Computed values

When zinc replacing magnesium (next to 6 Cd and 6 Mg) in CdMg2 (Cmcm) (sublattice concentration 1/24) is calculated with PET-OMAD-S (machine-learned potential), the substitutional energy is 0.31 eV. We ran DFT-LDA on V substituting for Ti in Ti2HfCN2 (P-3m1) (1 in 8) and found that its substitutional energy is 1.32 eV. We ran r2SCAN meta-GGA on copper replacing hafnium in hafnium(IV) oxide (Pca21) (sublattice concentration 1/8) (remark: doubtful: it includes the strain energy of another functional's geometry) and found that its substitutional energy is 12.04 eV. When chlorine replacing sulfur (site 1 of 2) in SSeSn (P3m1) (sublattice concentration 1/8) is calculated with PBE+D3 (remark: doubtful: it includes the strain energy of another functional's geometry), the substitutional energy is -0.52 eV. We ran PET-OMat-S (machine-learned potential) on silver replacing copper in As2BaCu2 (I4/mmm) (sublattice concentration 1/10) and found that its substitutional energy is 0.26 eV. When carbon replacing nitrogen (site 3 of 4) in α-trigermanium tetranitride (sublattice concentration 1/16) is calculated with DFT (PBEsol), the substitutional energy is 2.93 eV. When Pb substituting for Sb in Li2PtSb (F-43m) (1 in 8) is calculated with SevenNet-l3i5 (machine-learned potential), the substitutional energy is 0.67 eV. We ran r2SCAN+rVV10 on antimony replacing silicon in Ge7Si (Pmn21) (sublattice concentration 1/4) and found that its substitutional energy is 0.83 eV.